First-principles data

compound & system & functional & bond length of the newly formed Ti–Br bond in the product state [Å] \\
\hline
hydroxylated anatase TiO$_{2}$(001), with 4.7 terminal OH per nm² & etch step *Ti + *OH + HBr(g) → *Ti-Br + H2O(g) (HBr turning OH into H2O), 1.28 nm² cell & r2SCAN+rVV10 & 2.54 \\